Calculated properties

According to r2SCAN, Y8C3Se4S [R-3m, No. 166] has a computed bandgap of 0.00 eV. At the r2SCAN+U level, NpAg2BaBr8 [P-1, No. 2] shows an average QTAIM charge of Ag of 0.50 e, an average QTAIM charge of Ba of 1.60 e, an average QTAIM charge of Np of 2.17 e and an average QTAIM charge of Br of -0.60 e. At the r2SCAN level, Ti4AuC2Bi [P-6m2] shows a cell volume per atom of 14.8 Å3/atom. According to r2SCAN, ReEuSr2O6 [P21/c, No. 14] has an unsigned on-site spin magnetic moment (Eu, w/ SOC) of 6.26 μ_B, an unsigned on-site spin magnetic moment (Re, w/ SOC) of 0.69 μ_B and a total spin magnetic moment with spin-orbit coupling of 7.92 μB per formula unit. According to r2SCAN+rVV10, CrSe3 [P21/m] has an E_f of -0.42 eV/atom. According to r2SCAN+rVV10, Rb2AuCl [Cmcm] has a principal EFG component Vzz at the Cl site of -0.53 ×10²¹ V/m², a chlorine electric field gradient (EFG) asymmetry parameter of 0.31, a modulus of the chlorine nuclear quadrupole coupling e²Qq/h of 1.04 MHz and a max. NQR freq. (Cl) of 0.529 MHz. At the r2SCAN level, CoVB3 [Cmcm, No. 63] shows a nearest-neighbour B–B distance of 1.72 Å, a shortest Co–B distance of 2.02 Å and a shortest V–B distance of 2.27 Å. At the r2SCAN level, RuZrCa2O6 [P21/c, No. 14] shows a cell volume per atom of 12.1 Å3/atom. At the r2SCAN level, the 193Ir Mössbauer spectrum of Ca8IrPt2 [Cm] shows a δ(Ir) relative to metallic Ir of 2.30 mm/s. At the r2SCAN+rVV10 level, C7H5N5 [P21/m] shows an occupation n_2p per C atom of 2.6, a centre of gravity of the occupied C 2p states with respect to the top of the valence band of -4.98 eV, an occupation n_1s per H atom of 0.7, a centre of gravity of the occupied H 1s states with respect to the top of the valence band of -5.23 eV, an occupation n_2p per N atom of 3.5 and a centre of gravity of the occupied N 2p states with respect to the top of the valence band of -3.63 eV. At the r2SCAN level, LaAuSi2 [Cmcm] shows a mean Bader atomic volume of lanthanum of 21.9 Å3, a mean Bader atomic volume of gold of 21.9 Å3 and a mean Bader atomic volume of silicon of 19.0 Å3. According to r2SCAN, Au5CuPd [Cmmm, No. 65] has a 450 nm reflectance of 53 %, a 550 nm reflectance of 60 %, a 633 nm reflectance of 63 % and a 650 nm reflectance of 64 %.